DFT results

compound; space group; case; method; mean density of states in a window of roughly ±0.4 eV centred on EF [states/eV per atom]
orthorhombic intermetallic Nb3Ru5Ni4; Pmmm; under biaxial strain of -3% in the (100) plane; MS-B86bl; 0.757